Calculated properties

DFT-PBEsol run on CoAg3Al3 (R3m) finished: magnetic moment = 0.12 μ_B/atom
HISS run on Nb2Mo5Co (Pmmm) finished: magnetic moment = 0.22 μ_B/atom
PBEsol+SOC run on AcCuF6 (R-3m) (remark: not the ground state) finished: magnetic moment = 0.25 μ_B/atom
optB88-vdW run on InV4NiSe8 (F-43m) finished: magnetic moment = 0.36 μ_B/atom
DFT-r2SCAN run on FeCo2Ir2ZnGa2 (P-4m2) finished: magnetic moment = 0.68 μ_B/atom
DFT-r2SCAN run on MnCo3Pd (Imm2) finished: magnetic moment = 1.78 μ_B/atom
PBEsol+D4 run on CmS2 (P2_1/m), -1.6% uniaxial strain parallel to [001] finished: magnetic moment = 0.00 μ_B/atom
N12-SX run on Cs2FeBrF6 (I4/mmm), spins ferromagnetic finished: magnetic moment = 0.50 μ_B/atom
DFT-HSE06 run on BaSrZrMnO6 (F-43m), spiral order, spins rotating in 120° steps finished: magnetic moment = 0.00 μ_B/atom
DFT-PBEsol run on HfZrTi2Mn2Ru2 (P-4m2) finished: magnetic moment = 0.08 μ_B/atom
DFT-r2SCAN run on AlB2-type plutonium diboride (remark: not the ground state) finished: magnetic moment = 1.48 μ_B/atom
DFT-r2SCAN run on uranium(IV) silicate (I4_1/amd) finished: magnetic moment = 0.33 μ_B/atom